First-principles data

DD-PBE0 on HSE06 geometries gives the Sb_Si–Te_Si complex in Si (silicon) (charge 0, spin 1/2, about C3v symmetry, nucleus: Si with 3 Si at 2.33 to 2.34 Å and 1 Te at 2.57 Å, with the most spin, mean of 3 alike) (remark: the cell is far too small for this state) a Voronoi spin population of the atom of 0.084 electrons. LDA on r2SCAN+rVV10 geometries predicts that an M-phase (P21/c) ZrO2 (-111) film with 6 layers of metal ions and vacuum on both sides (bare, doped with 1 Hf for Zr per 44 Å² cell, dopants in the second cation layer) (remark: the same calculation in r2SCAN+rVV10 missed its lab check) has a segregation energy from the film's middle (negative if favorable) of -0.008 eV per Hf.